Calculated properties

1. clean α-Al2O3(0001), surface Al atom (bonded to 3 O, and to N of the adsorbate; 0.4 Å above the adsorbate-free surface's top heavy atom; one of 2 alike) beside the adsorbed product of the step Hf(NEtMe)4 → Hf(NEtMe)3* + NEtMe*, θ = 0.73 nm⁻²: r2SCAN+rVV10 (remark: the product may have lower forms) shortest bond length Al-O 1.71 Å, longest bond length Al-O 1.78 Å, bond length Al-N (to the adsorbate) 1.93 Å